Relaxed structures from a DFT study of these cases:
- the sublimation Hf2(acac)2(OiPr)6(s) → Hf2(acac)2(OiPr)6(g); molecular crystal, hypothetical packing copied from the Zr analogue
- the sublimation 1/2 Hf2(acac)2(OiPr)6(s) → HfC14H28O5(g); molecular crystal, hypothetical packing copied from the Zr analogue
- gaseous Hf2(acac)2(OiPr)6 in the saturated vapor over solid Hf2(acac)2(OiPr)6; molecular crystal, hypothetical packing copied from the Zr analogue
- gaseous HfC14H28O5 in the saturated vapor over solid Hf2(acac)2(OiPr)6; molecular crystal, hypothetical packing copied from the Zr analogue
- gaseous HfC14H28O5, the monomer of Hf2(acac)2(OiPr)6; hypothetical packing copied from the Zr analogue

They can include metastable forms, forms that only their symmetry keeps from distorting, and reference structures, such as a clean host or a free molecule. Many lattices were held, and may come from another functional.

The crystal (HfC14H28O5), relaxed in rev-vdW-DF2 with the lattice free:
{"group": "P-1", "cell": {"a": 9.314, "b": 9.608, "c": 11.662, "alpha": 93.61, "beta": 111.19, "gamma": 111.18}, "sites": [["C", "2i", 0.0116, 0.6713, 0.3113], ["C", "2i", 0.1145, 0.7147, 0.2323], ["C", "2i", 0.1381, 0.2078, 0.4255], ["C", "2i", 0.2018, 0.7985, 0.9109], ["C", "2i", 0.2293, 0.1493, 0.5355], ["C", "2i", 0.2441, 0.374, 0.4311], ["C", "2i", 0.2581, 0.9691, 0.9585], ["C", "2i", 0.3032, 0.7624, 0.3101], ["C", "2i", 0.3161, 0.0682, 0.8731], ["C", "2i", 0.3171, 0.7464, 0.6521], ["C", "2i", 0.3353, 0.5059, 0.0794], ["C", "2i", 0.3412, 0.3751, 0.1424], ["C", "2i", 0.4872, 0.7543, 0.7358], ["C", "2i", 0.4979, 0.3679, 0.2091], ["H", "2i", 0.0178, 0.2003, 0.4292], ["H", "2i", 0.0242, 0.5742, 0.353], ["H", "2i", 0.0548, 0.7702, 0.3876], ["H", "2i", 0.067, 0.6133, 0.1553], ["H", "2i", 0.1014, 0.758, 0.8144], ["H", "2i", 0.123, 0.3604, 0.7481], ["H", "2i", 0.15, 0.0299, 0.5302], ["H", "2i", 0.1517, 0.7338, 0.9726], ["H", "2i", 0.1766, 0.4124, 0.3497], ["H", "2i", 0.2123, 0.6466, 0.653], ["H", "2i", 0.2128, 0.0349, 0.7784], ["H", "2i", 0.2382, 0.5395, 0.0884], ["H", "2i", 0.2603, 0.2194, 0.6267], ["H", "2i", 0.2727, 0.4498, 0.5187], ["H", "2i", 0.2965, 0.4657, 0.9776], ["H", "2i", 0.3057, 0.8522, 0.6801], ["H", "2i", 0.3081, 0.7405, 0.5549], ["H", "2i", 0.3094, 0.7753, 0.9108], ["H", "2i", 0.3281, 0.6679, 0.3494], ["H", "2i", 0.3476, 0.1539, 0.5319], ["H", "2i", 0.3521, 0.8615, 0.3879], ["H", "2i", 0.3534, 0.1893, 0.9132], ["H", "2i", 0.3635, 0.0061, 0.0529], ["H", "2i", 0.3647, 0.3848, 0.4281], ["H", "2i", 0.3738, 0.7976, 0.2512], ["H", "2i", 0.3866, 0.5353, 0.7782], ["H", "2i", 0.4258, 0.0571, 0.8646], ["H", "2i", 0.458, 0.6053, 0.1168], ["Hf", "2i", 0.1168, 0.041, 0.1603], ["O", "2i", 0.089, 0.8344, 0.1772], ["O", "2i", 0.0977, 0.1138, 0.3107], ["O", "2i", 0.1234, 0.9972, 0.975], ["O", "2i", 0.1996, 0.2741, 0.1308], ["O", "2i", 0.3851, 0.121, 0.2493]]}

A free molecule (28 C, 56 H, 2 Hf and 10 O atoms), relaxed in rev-vdW-DF2:
96
pbc="F F F"
H 3.965 3.635 0.246
H -3.965 -3.635 -0.246
H 1.443 4.977 2.188
H 3.21 5.125 1.914
H 2.567 4.298 3.373
H 4.849 0.491 -1.053
H 3.706 1.223 -2.188
H 4.948 2.252 -1.4
H -1.443 -4.977 -2.188
H -3.21 -5.125 -1.914
H -2.567 -4.298 -3.373
H -4.849 -0.491 1.053
H -3.706 -1.223 2.188
H -4.948 -2.252 1.4
H 5.215 -0.708 3.601
H 4.267 0.744 3.153
H 4.539 -0.548 1.952
H 1.82 -1.267 5.235
H 2.647 0.311 5.121
H 3.569 -1.151 5.589
H -2.49 -0.064 5.407
H -0.734 -0.298 5.147
H -1.907 -1.225 4.176
H -1.384 2.998 3.414
H -0.402 2.209 4.676
H -2.148 2.5 4.953
H -5.215 0.708 -3.601
H -4.267 -0.744 -3.153
H -4.539 0.548 -1.952
H -1.82 1.267 -5.235
H -2.647 -0.311 -5.121
H -3.569 1.151 -5.589
H 2.49 0.064 -5.407
H 0.734 0.298 -5.147
H 1.907 1.225 -4.176
H 1.384 -2.998 -3.414
H 0.402 -2.209 -4.676
H 2.148 -2.5 -4.953
H 0.772 3.278 -1.591
H -0.771 2.829 -2.377
H -0.637 4.371 -1.477
H -2.543 2.073 0.899
H -2.616 3.679 0.11
H -2.802 2.188 -0.862
H -0.772 -3.278 1.591
H 0.771 -2.829 2.377
H 0.637 -4.371 1.477
H 2.543 -2.073 -0.899
H 2.616 -3.679 -0.11
H 2.802 -2.188 0.862
H 3.167 -2.124 3.318
H -2.705 0.902 3.113
H -3.167 2.124 -3.318
H 2.705 -0.902 -3.113
H -0.292 3.103 0.646
H 0.292 -3.103 -0.646
O 1.462 2.328 2.007
O 2.515 0.649 0.139
O -1.462 -2.328 -2.007
O -2.515 -0.649 -0.139
O 1.983 -0.58 2.687
O -0.758 0.55 2.599
O -1.983 0.58 -2.687
O 0.758 -0.55 -2.599
C 3.251 2.866 0.539
C -3.251 -2.866 -0.539
C 2.366 3.146 1.584
C 3.284 1.627 -0.138
C -2.366 -3.146 -1.584
C -3.284 -1.627 0.138
O -0.274 1.243 -0.232
O 0.274 -1.243 0.232
C 2.416 4.471 2.296
C 4.267 1.403 -1.257
C -2.416 -4.471 -2.296
C -4.267 -1.403 1.257
C 4.352 -0.347 3.018
C 2.759 -0.772 4.946
C -1.714 -0.248 4.647
C -1.395 2.226 4.198
C -4.352 0.347 -3.018
C -2.759 0.772 -4.946
C 1.714 0.248 -4.647
C 1.395 -2.226 -4.198
C -0.324 3.315 -1.495
C -2.276 2.637 -0.007
C 0.324 -3.315 1.495
C 2.276 -2.637 0.007
C 3.061 -1.028 3.471
C -1.701 0.857 3.592
C -3.061 1.028 -3.471
C 1.701 -0.857 -3.592
C -0.767 2.608 -0.219
C 0.767 -2.608 0.219
Hf 0.805 0.365 1.477
Hf -0.805 -0.365 -1.477

A free molecule (14 C, 28 H, 1 Hf and 5 O atoms), relaxed in rev-vdW-DF2:
48
pbc="F F F"
H 3.449 1.473 -2.689
H 4.831 -0.294 -0.043
H 5.021 -0.072 -1.814
H 4.255 -1.552 -1.144
H 0.312 2.573 -3.652
H 0.833 3.803 -2.493
H 2.023 3.111 -3.646
H -3.025 -0.018 -3.429
H -1.284 -0.353 -3.191
H -1.993 1.161 -2.563
H -2.924 -2.579 -0.611
H -1.839 -2.579 -2.029
H -3.59 -2.286 -2.245
H -0.456 -4.564 2.397
H -0.604 -3.762 0.804
H -1.547 -3.162 2.194
H 2.718 -2.478 2.068
H 1.932 -3.361 0.733
H 2.13 -4.148 2.328
H -0.921 1.609 4.166
H -2.336 1.271 3.132
H -2.195 2.849 3.964
H -1.268 3.57 0.332
H -2.41 4.041 1.628
H -2.54 2.433 0.854
H -3.394 -0.151 -0.963
H 0.568 -2.495 3.349
H -0.186 3.399 2.582
O 2.179 -0.262 -0.146
O 0.479 1.526 -1.201
O -1.423 -0.411 -0.496
O 0.336 -1.388 1.65
O -0.105 1.584 1.653
C 2.689 1.171 -1.97
C 3.004 0.176 -1.042
C 1.433 1.812 -2.003
C 4.364 -0.463 -1.027
C 1.154 2.889 -3.016
C -2.182 0.09 -2.729
C -2.729 -2.104 -1.583
C -0.581 -3.593 1.893
C 1.919 -3.193 1.822
C -1.629 2.054 3.452
C -1.833 3.204 1.202
C -2.484 -0.608 -1.405
C 0.559 -2.641 2.248
C -0.885 2.609 2.241
Hf 0.171 0.113 0.44

A free molecule (14 C, 28 H, 1 Hf and 5 O atoms), relaxed in rev-vdW-DF2:
48
pbc="F F F"
H 4.104 1.021 2.883
H 3.014 -2.22 3.601
H 4.507 -1.224 3.542
H 4.125 -2.397 2.238
H 3.851 3.306 2.323
H 3.24 3.546 0.653
H 2.141 3.757 2.021
H 0.411 -4.08 -3.129
H -0.543 -3.489 -1.737
H 1.161 -3.971 -1.509
H 0.248 -0.295 -3.59
H -1.083 -1.304 -2.967
H -0.145 -1.845 -4.391
H -4.045 -0.196 2.261
H -2.939 0.767 1.234
H -2.491 0.388 2.921
H -2.421 -2.76 -0.036
H -2.898 -1.108 -0.53
H -4.003 -2.101 0.469
H -0.147 3.53 -0.133
H -1.829 3.164 0.339
H -1.508 4.273 -1.028
H -2.965 2.735 -2.57
H -3.262 1.657 -1.176
H -2.553 1 -2.677
H 1.894 -2.078 -2.97
H -2.347 -2.036 2.349
H -0.507 2.391 -2.328
O 1.954 -1.074 1.461
O 1.572 1.493 0.77
O 1.03 -1.346 -1.273
O -0.922 -1.014 1.303
O -0.672 1.022 -0.814
C 3.265 0.729 2.252
C 2.921 -0.636 2.174
C 2.581 1.722 1.547
C 3.701 -1.666 2.944
C 2.993 3.163 1.655
C 0.456 -3.488 -2.202
C -0.079 -1.332 -3.419
C -2.987 -0.003 2.021
C -2.946 -1.848 0.286
C -1.163 3.36 -0.517
C -2.573 1.873 -2.008
C 0.894 -2.054 -2.49
C -2.294 -1.276 1.543
C -1.174 2.165 -1.469
Hf 0.434 -0.219 0.174
